DFT results

MACE-MPA-0+D3(BJ) (machine-learned potential) run on triclinic In₂SnSi₃O₁₁ (P1) finished: volume = 13.9 Å³ per atom
PBEsol run on orthorhombic Ni₆Al₅Si (Cmmm) finished: calculated band gap = 0.00 eV
r2SCAN run on rhombohedral Nb₃Mo₂Cu₂ (R3m), at 4.5 GPa finished: lattice constant a = 2.759 Å, lattice constant c = 49.58 Å, density = 9.107 g/cm³, mean distance to the nearest neighbour = 2.680 Å, shortest distance from Cu to its first shell of neighbours = 2.488 Å, longest distance from Cu to its first shell of neighbours = 2.759 Å
r2SCAN run on cubic Ba₆SnO₈ (Fm3̄m) finished: mean electron effective mass = 0.43 electron masses
r2SCAN run on trigonal Ba₃CaHf₂S₈ (P3̄m1) finished: mean electron effective mass = 0.46 electron masses
r2SCAN+D3(BJ) run on triclinic C₄H₁₂Cl₆O₄Ta₂ (P1̄) finished: formation energy = -0.98 eV per atom
r2SCAN+rVV10 run on monoclinic Ag₇Pt (C2/m) finished: density of states within about 0.2 eV of the Fermi level = 0.285 states/eV per atom
PBE0 run on monoclinic C₄Se₆ (P2₁/c), at 2 GPa finished: calculated band gap = 2.34 eV
r2SCAN run on rhombohedral Ir₂AgCu₃Al₂ (R3m), +1% biaxial strain in the (0001) plane finished: density of states within about 0.2 eV of the Fermi level = 0.399 states/eV per atom, energy relative to the unstrained cell = 2.904 meV/atom, mean in-plane stress, positive in tension = 3.766 GPa
r2SCAN run on tetragonal Pd₅AuIn₄ (P4/mmm), +2% biaxial strain in the (100) plane finished: lattice constant c = 16.47 Å, density = 11.34 g/cm³, mean distance to the nearest neighbour = 2.812 Å, shortest distance from Pd to its first shell of neighbours = 2.764 Å, longest distance from Pd to its first shell of neighbours = 3.350 Å, strain normal to the (100) plane = -2.998 %
PBEsol+D3(BJ) run on triclinic C₁₄N₂H₆SeO (P1) finished: calculated smallest direct gap = 1.814 eV
PBEsol run on orthorhombic Cu₂PbTe₃ (Imm2), at 2 GPa finished: density of states within about 0.2 eV of the Fermi level = 0.509 states/eV per atom, shear modulus (Hill average) = 12.76 GPa, Young's modulus (Hill average) = 35.72 GPa, Poisson's ratio (Hill average) = 0.400, longitudinal speed of sound in a polycrystal = 3.283 km/s, transverse speed of sound in a polycrystal = 1.339 km/s
HSE12 run on orthorhombic La₂YBiO₄Te₂ (Amm2) finished: calculated band gap = 1.96 eV
PBEsol run on orthorhombic LaMn₂Si₂N (Cmmm), +0.5% uniaxial strain along [100] finished: longest distance from N to its first shell of neighbours = 1.979 Å, mean transverse strain = -0.089 %
PET-OMat-S (machine-learned potential) run on tetragonal SnPb₄S₂Te₃ (I4mm) finished: volume = 32.1 Å³ per atom
HSE06 run on hexagonal CrSnO₂ (P6₃/mmc), spins parallel finished: calculated band gap = 0.00 eV